Computed values

Boltzmann equation in the hybrid HSE06 gives SrGe4O9 (space group P321, No. 150) (temperature: 300) an average phonon broadening relative to mode frequency at 300 K from the BTE with the HSE06 hybrid functional of 2.25 % and a fractional contribution of the wave-like channel to κph at T = 300 K (BTE, HSE06 force constants) of 30.80 %.
Boltzmann equation in the hybrid HSE06 predicts that NiAu2GeO4 (space group P2/m, No. 10) (temperature: 300) has an average phonon broadening relative to mode frequency at 300 K from the BTE with the HSE06 hybrid functional of 1.17 % and a fractional contribution of the wave-like channel to κph at T = 300 K (BTE, HSE06 force constants) of 0.85 %.
Boltzmann equation in the hybrid HSE06 gives EuCuTeF (space group P4/nmm, No. 129) (temperature: 300) an average phonon broadening relative to mode frequency at 300 K from the BTE with the HSE06 hybrid functional of 9.15 %.
Boltzmann equation in the hybrid HSE06 predicts that ordered Hf0.5Ti0.5N (space group P63/mmc, No. 194) (temperature: 300, grain: 20) has an average phonon broadening relative to mode frequency at 300 K from the BTE with the HSE06 hybrid functional of 0.64 % and a fractional contribution of the wave-like channel to κph at T = 300 K (BTE, HSE06 force constants) of 0.33 %.